First-principles data

Compound	Case	Functional	Remark	Result
SiF<sub>3</sub>-NHSiH<sub>3</sub> + H<sub>3</sub>O⁺ acid hydrolysis reaction in water (Si–N cleavage, silicon nitride cluster model)	4 extra explicit H2O, [etchant] = 1 M, associative pathway	LC-ωPBE-D3(BJ)/SMD//B3LYP-D4	this method missed its lab check; probably too high, as the hydronium must stay beside the bond	Gibbs energy of the reactant complex relative to the separated reactants (25 °C) 27.0 kJ/mol; Gibbs energy of the first transition state relative to the separated reactants (Si-O forms, 25 °C) 39.3 kJ/mol; Gibbs energy of the first intermediate relative to the separated reactants (adduct, 25 °C) 33.4 kJ/mol; Gibbs energy of the second transition state relative to the separated reactants (2 H transfers, 25 °C) 31.2 kJ/mol; Gibbs energy of the second intermediate relative to the separated reactants (adduct, 25 °C) -5.8 kJ/mol; Gibbs energy of the product complex relative to the separated reactants (25 °C) -40.7 kJ/mol
pristine (100) face of MgO	ordered monolayer of the phosphonic acid C10H6F17O3P (R-PO(OH)2 → RPO3H* + H*, R = 1H,1H,2H,2H-perfluorodecyl, H* on a surface anion)	rev-vdW-DF2	not checked against measurements; a small difference, which magnifies errors; at one density or more, protons moved, so the layer isn't quite the equation's product; at one density or more, the molecules pull a cation off the surface, and may etch it	reaction energy per added molecule (on going from 3.25 to 3.79 per nm², negative if favourable) -4.4 eV